First-principles data

scalar-relativistic CCSD(T) run on two-atom system of uncharged S and Ni in free space, lowest state found, E(AB) − E(A) − E(B) (remark: not checked against measurements) finished: E_int at R = 0.2 Å = 8532.5 eV, E_int at R = 0.25 Å = 5340.8 eV, E_int at R = 0.3 Å = 3489.2 eV, E_int at R = 0.35 Å = 2346.9 eV, E_int at R = 0.4 Å = 1623.2 eV, E_int at R = 0.45 Å = 1161.1 eV
scalar-relativistic ωB97M-V run on two-atom system of uncharged Y and Cs in free space, lowest state found, E(AB) − E(A) − E(B) (remark: not checked against measurements) finished: E_int at R = 1.4 Å = 68.68 eV, E_int at R = 1.5 Å = 48.68 eV, E_int at R = 1.6 Å = 34.84 eV, E_int at R = 1.8 Å = 18.03 eV, E_int at R = 2 Å = 9.153 eV, E_int at R = 2.2 Å = 4.557 eV